Computed values

compound & symmetry & system & method & WF [eV] \\
\hline
LaRhNiP2 & P4/nmm, #129 & (100) surface plane, film thickness 12.2 Å & r2SCAN & 3.82 \\
MgHf2Zr & P4mm, #99 & (110) surface plane, film thickness 10.9 Å & r2SCAN & 3.81 \\
La2InGa & P4/mmm & (110) surface, 8.0 Å film & r2SCAN+rVV10+SOC & 3.46 \\
HfTaSi & - & (100) thin film, film thickness ~11 Å, plane indexed on the ordered lattice & PBEsol & 4.24 \\